Relaxed structures from a DFT study of the etch step (*Si)2(*SiH)Si(NH2) + HBr(g) → (*Si)2SiBr(NH2) + *SiH2 (HBr breaking the Si-Si dimer bond) on Si(100)-(2×1), with one NH2 and one H on each dimer, and every NH2 on the same side of the row

They can include metastable forms, forms that only their symmetry keeps from distorting, and reference structures, such as a clean host or a free molecule. Many lattices were held, and may come from another functional. Learned potentials proposed many of the starting structures, and made any amorphous part.

A slab (28 H, 4 N and 56 Si atoms), relaxed in r2SCAN+rVV10 with the first 32 atoms held:
88
Lattice="10.8715 0 0 0 10.8715 0 0 0 27.5" pbc="T T F"
H 0.806 0.806 6.005
H 6.239 0.804 6
H 1.912 1.912 6.005
H 7.35 1.914 6
H 3.524 3.524 6.005
H 8.957 3.522 6
H 4.63 4.63 6.005
H 10.068 4.632 6
H 0.804 6.239 6
H 6.242 6.242 6.005
H 7.348 7.348 6.005
H 1.914 7.35 6
H 3.522 8.957 6
H 8.959 8.959 6.005
H 4.632 10.068 6
H 10.066 10.066 6.005
Si 0 0 6.928
Si 5.436 0 6.928
Si 2.718 2.718 6.928
Si 8.154 2.718 6.928
Si 0 5.436 6.928
Si 5.436 5.436 6.928
Si 2.718 8.154 6.928
Si 8.154 8.154 6.928
Si 4.077 1.359 8.287
Si 9.513 1.359 8.287
Si 1.359 4.077 8.287
Si 6.795 4.077 8.287
Si 4.077 6.795 8.287
Si 9.513 6.795 8.287
Si 1.359 9.513 8.287
Si 6.795 9.513 8.287
Si 8.129 0.023 9.642
Si 5.458 2.692 9.64
Si 10.849 2.741 9.642
Si 8.178 5.414 9.642
Si 2.695 5.459 9.641
Si 0.019 8.132 9.641
Si 5.413 8.178 9.642
Si 2.742 10.85 9.642
Si 1.361 1.361 10.915
Si 4.075 4.072 10.912
Si 6.799 6.799 10.916
Si 9.509 9.512 10.919
Si 6.792 1.357 11.08
Si 9.512 4.075 11.079
Si 1.355 6.796 11.074
Si 4.08 9.517 11.08
Si 2.721 2.716 12.237
Si 5.447 5.422 12.218
Si 8.153 8.156 12.245
Si 0.006 10.868 12.227
Si 8.158 2.708 12.475
Si 0.006 5.43 12.475
Si 2.72 8.151 12.466
Si 5.442 10.867 12.489
Si 9.603 1.29 13.715
Si 4.003 1.43 13.727
Si 1.446 4.013 13.727
Si 6.73 4.145 13.716
Si 4.16 6.714 13.686
Si 9.441 6.857 13.719
Si 6.878 9.447 13.749
Si 1.297 9.587 13.715
Si 2.206 0.508 14.94
Si 4.929 3.231 14.93
Si 7.633 5.953 14.923
Si 5.903 7.664 14.945
Si 10.376 8.652 14.921
Si 0.515 2.234 14.96
Si 3.242 4.958 14.957
Si 8.696 10.379 14.966
H 2.577 0.129 16.337
H 5.302 2.863 16.334
H 8.007 5.573 16.325
H 10.748 8.284 16.326
N 5.293 8.132 16.498
N 0.194 2.725 16.603
N 2.957 5.503 16.593
N 8.462 10.862 16.629
H 10.577 3.606 16.712
H 2.391 6.34 16.68
H 7.777 0.712 16.819
H 4.789 7.427 17.025
H 5.861 8.704 17.107
H 10.608 2.026 17.179
H 2.6 4.803 17.235
H 8.4 10.137 17.331

A slab (1 Br, 29 H, 4 N and 56 Si atoms), relaxed in r2SCAN+rVV10 with the first 32 atoms held:
90
Lattice="10.8715 0 0 0 10.8715 0 0 0 27.5" pbc="T T F"
H 0.806 0.806 6.005
H 6.239 0.804 6
H 1.912 1.912 6.005
H 7.35 1.914 6
H 3.524 3.524 6.005
H 8.957 3.522 6
H 4.63 4.63 6.005
H 10.068 4.632 6
H 0.804 6.239 6
H 6.242 6.242 6.005
H 7.348 7.348 6.005
H 1.914 7.35 6
H 3.522 8.957 6
H 8.959 8.959 6.005
H 4.632 10.068 6
H 10.066 10.066 6.005
Si 0 0 6.928
Si 5.436 0 6.928
Si 2.718 2.718 6.928
Si 8.154 2.718 6.928
Si 0 5.436 6.928
Si 5.436 5.436 6.928
Si 2.718 8.154 6.928
Si 8.154 8.154 6.928
Si 4.077 1.359 8.287
Si 9.513 1.359 8.287
Si 1.359 4.077 8.287
Si 6.795 4.077 8.287
Si 4.077 6.795 8.287
Si 9.513 6.795 8.287
Si 1.359 9.513 8.287
Si 6.795 9.513 8.287
Si 8.132 0.027 9.642
Si 5.464 2.7 9.644
Si 10.841 2.743 9.638
Si 8.165 5.415 9.644
Si 2.7 5.461 9.643
Si 0.026 8.137 9.641
Si 5.412 8.17 9.644
Si 2.742 10.838 9.638
Si 1.347 1.345 10.894
Si 4.094 4.092 10.92
Si 6.785 6.79 10.931
Si 9.516 9.519 10.914
Si 6.799 1.364 11.083
Si 9.498 4.075 11.075
Si 1.369 6.804 11.076
Si 4.075 9.5 11.081
Si 10.869 0.006 12.243
Si 2.733 2.69 12.175
Si 8.164 8.15 12.218
Si 5.434 5.441 12.287
Si 10.86 5.45 12.444
Si 8.151 2.725 12.502
Si 2.727 8.143 12.504
Si 5.447 10.854 12.458
Si 1.425 3.982 13.619
Si 9.596 1.299 13.75
Si 4.01 1.42 13.674
Si 9.431 6.861 13.712
Si 6.891 9.439 13.697
Si 1.278 9.584 13.726
Si 6.728 4.157 13.778
Si 4.179 6.755 13.808
Si 3.224 4.86 14.835
Si 2.228 0.509 14.913
Si 0.551 2.242 14.937
Si 4.931 3.168 14.947
Si 10.349 8.658 14.928
Si 7.666 5.954 14.991
Si 6.005 7.709 15.034
Si 8.654 10.387 14.972
H 2.615 0.157 16.316
H 5.221 2.69 16.324
H 8.167 5.583 16.344
H 10.735 8.265 16.322
N 0.35 2.872 16.577
N 2.532 5.128 16.556
H 2.007 5.997 16.643
N 5.801 8.37 16.614
N 8.314 10.863 16.603
H 10.43 3.501 16.684
H 5.291 9.24 16.705
H 7.926 0.913 16.758
H 1.897 4.347 16.804
H 3.375 5.177 17.215
H 7.822 10.184 17.174
H 0.266 2.165 17.301
H 5.546 7.7 17.34
Br 5.361 5.303 17.8
